Simulation summary

[r2SCAN+rVV10] rhombohedral Ba2Sr2P2Te (R-3m): heat of formation = -1.51 eV atom⁻¹
[r2SCAN+rVV10] hexagonal Ca2N (P63/mmc): heat of formation = -0.92 eV atom⁻¹
[r²SCAN] double perovskite Cs2NaScBr6: heat of formation = -2.03 eV atom⁻¹
[r2SCAN+rVV10] monoclinic Rb3VCl5 (P21/m): heat of formation = -2.11 eV atom⁻¹